[optB88-vdW//rev-vdW-DF2] SiBr₂N(CH₃)₂(ads) → N(CH₃)₂(ads) + SiBr₂(ads) on Si-terminated t-WSi₂(112) (remark: not checked against measurements): reaction energy at infinite separation of the adsorbed species = 0.06 eV
[RPBE//rev-vdW-DF2] reaction cod* → cyclo[CH2CH2CHCHCH2CHCHCH]* + H* on Al/Ir-terminated IrAl(110), cod: 1,5-cyclooctadiene (remark: not checked against measurements): reaction energy at infinite separation of the adsorbed species = 0.18 eV
[rev-vdW-DF2//r2SCAN+rVV10] a-Al₂O₃ (7.2 OH/nm²), reaction [C4H4N]* + MoO2Cl2 → Cl* + [C4H4N]MoO2Cl at a full inhibitor layer of pyrrole (bound by pyrrole + OH* → C4H4N* + H2O; 2.7 per nm²), less one molecule per cell,, in-plane cell area 1.11 nm² (remark: not checked against measurements; one patch of a glass that a learned potential made; the slab has a lower form): E(adsorbed products) − E(separated reactants) = 0.11 eV, reaction energy between isolated reactants and isolated products = 0.30 eV
[optB88-vdW//rev-vdW-DF2] the reaction NH3* + F* → NH2* + HF* on Ni-terminated δ-Ni2Si(100) (axes b < a < c) (remark: not checked against measurements): reaction energy at infinite separation of the adsorbed species = 1.04 eV
[rev-vdW-DF2//r2SCAN+rVV10] aminated monoclinic HfO₂(001) with bridging NH₂ and OH densities of 3.8 and 3.8 nm⁻², etch step *Hf + *OH + HF(g) → *Hf-F + H2O(g) (HF turning OH into H2O), 1.06 nm² slab cell (remark: not checked against measurements; other bonds change too; the surface is metastable, as it has a lower form): ΔE (separated reactants → separated products) = -0.28 eV, ΔE from separated reactants to adsorbed products, prior to desorption = -0.56 eV, ΔE_des of the gaseous product = 0.27 eV
[rev-vdW-DF2] SiFCH₃* dissociation to SiCH₃* + F* on Si-terminated PtSi(011) (cell axes ordered b < a < c) (remark: not checked against measurements): reaction energy at infinite separation of the adsorbed species = -0.48 eV
[r2SCAN on r2SCAN+rVV10 geometries] non-crystalline SiC hydrogenated to 42 at.% H (cell formula Si₄₀C₄₄H₆₀), reaction Si-CH3 + HCl → Si-Cl + CH4 of one molecule with one Si-CH3 bond, at a representative 1.89 Å Si–C bond, with the attacked Si coordinated by 4 C, and the leaving C by 3 H and 1 Si at 111°, 111° and 112° to that bond (remark: the same calculation in r2SCAN+rVV10 missed its lab check on reaction energies; the glass is a bond-switching model): energy of reaction (referenced to the free gas and pristine glass, with the byproduct desorbed to the gas phase, negative when favorable) = -1.29 eV
[optB88-vdW//rev-vdW-DF2] dissociation of adsorbed RuO₃(OH) into adsorbed RuO₄ and H on Ru(10-11) (remark: this method puts whole depositions too far uphill; a bond is so stretched that an adsorbate may be little more than its pieces): reaction energy at infinite separation of the adsorbed species = -0.16 eV
[optB88-vdW//r2SCAN+rVV10] methylated amorphous SiO2 (a model of SiOCH), with 2.8 Si-CH3 and 1.4 OH per nm², reaction Ru(cymene)(chd) → Ru(cymene)* + chd (Ru(cymene)(chd) = (1,3-cyclohexadiene)(p-cymene)ruthenium), 1.45 nm² cell (remark: not checked against measurements; one patch of a glass that a learned potential made; the slab may have a lower form): reaction energy between isolated reactants and isolated products = 2.61 eV
[r2SCAN+rVV10] bare TiN(100) surface, reaction HfCl4 → HfCl3* + Cl* at a full inhibitor layer of ethanol (bound by EtOH → C2H5O* + ½ H2; 6.7 per nm²), less one molecule per cell,, in-plane cell area 1.78 nm² (remark: not checked against measurements): E(adsorbed products) − E(separated reactants) = -2.92 eV
[r2SCAN+rVV10//rev-vdW-DF2] the reaction Co(CO)* → Co* + CO* on Si-terminated CoSi2(111) precovered with 8.1 O per nm², 1.12 nm² cell (remark: this method puts whole depositions too far uphill; the surface itself rearranges; the layer rearranges into a lower form than its reference; an adsorbed state may be short-lived; the layer has a lower arrangement that the search missed; the search may have missed a lower arrangement of the layer; may include a further rebuilding of the surface): reaction energy at infinite separation of the adsorbed species = -0.03 eV
[r2SCAN+rVV10] low-k organosilicate glass (SiCOH) with a 1:3 CH3:Si ratio (Si₃₀C₁₀O₅₅H₃₀ supercell), reaction Si-CH3 + HCl → Si-Cl + CH4 of one molecule with one Si-CH3 bond, scissile bond of 1.84 Å chosen to give a low-energy product, attacked Si center bearing 3 O and 1 C, departing C bearing 3 H and 1 Si, angled 111°, 111° and 111° from that bond (remark: this method missed its lab check on reaction energies; the glass is a bond-switching model): energy of reaction (referenced to the free gas and pristine glass, with the byproduct desorbed to the gas phase, negative when favorable) = -1.03 eV
[rev-vdW-DF2] elementary step Mo(CH₂CHCH₂)₂* + * → Mo(CH₂CHCH₂)* + CH₂CHCH₂* on Mo(110) (remark: this method puts whole depositions too far uphill): reaction energy at infinite separation of the adsorbed species = 0.30 eV
[RPBE//rev-vdW-DF2] the reaction CH3NH2* → CH3* + NH2* on Si-terminated NiSi2(111) (remark: not checked against measurements): reaction energy at infinite separation of the adsorbed species = -1.01 eV
[rev-vdW-DF2] the reaction SiHCl* → SiCl* + H* on Rh(111) (remark: not checked against measurements): reaction energy at infinite separation of the adsorbed species = -0.71 eV
[HSE06-D3(BJ)//r2SCAN+rVV10] hydroxylated m-ZrO₂(-111), bridging OH coverage 4.5 nm⁻², reaction O-H* + Hf(NO3)4 → O-Hf(NO3)3* + HNO3, in-plane cell area 1.33 nm² (remark: not checked against measurements): E(adsorbed products) − E(separated reactants) = -2.11 eV, reaction energy between isolated reactants and isolated products = -1.23 eV, E(separated products) − E(separated reactants), with the surface annealed = -1.73 eV, energy required to desorb the gaseous product = 0.89 eV